According to r²SCAN+rVV10, MeOH adsorbed on a free monolayer of WSe2 (molecular adsorption, coverage 0.66 nm⁻²) has a d_min(O_ads···Se_surf), nonbonded of 3.33 Å, a largest change in carbon-hydrogen bond length on adsorption of 0.002 Å, a largest change in carbon-oxygen bond length on adsorption of 0.001 Å and a largest change in oxygen-hydrogen bond length on adsorption of 0.001 Å.